First-principles data

Compound & Symmetry & Functional & Result \\
\hline
Na2PaIrO6 & C2/m & r²SCAN & sizes of spin moments (with spin-orbit coupling, Ir) 0.64 μB \\
silver scandium fluoride (Ag2ScF6) & Pnnm & r²SCAN & spin polarisation of current -100 % \\
copper scandium tin sulfide (CuScSnS3) & Cmcm & r²SCAN & mean electron mass 0.66 electron masses \\
copper hafnium telluride (Cu3HfTe4) & P-43m & r2SCAN+rVV10 & field gradient's asymmetry (Te) 0.00 \\
gold tin telluride (Au2SnTe3) & C2/m & r2SCAN+rVV10 & electrons per atom (filled shells, Au 5d) 9.7; band centre from the Fermi level (filled shells, Au 5d) -4.48 eV; electrons per atom (filled shells, Sn 5s) 1.6; band centre from the Fermi level (filled shells, Sn 5s) -7.28 eV; electrons per atom (filled shells, Sn 5p) 2.2; electrons per atom (filled shells, Te 5s) 1.9 \\
ordered Rb2.5Na0.5As & P63/mmc & r2SCAN+rVV10 & energy of formation -0.41 eV per atom \\
lanthanum ruthenium bromide (La3RuBr3) & I4132 & r2SCAN+rVV10 & plasma frequency 1.27 eV; rms Fermi velocity 1.82 ×10⁵ m/s; resistivity times mean free path 58.1 ×10⁻¹⁶ Ω m² \\
sodium manganese hydride (Na3MnH8) & I-42m & r²SCAN & electron mass (in the ab plane) 1.2 m_e; electron mass (along c) 1.1 m_e \\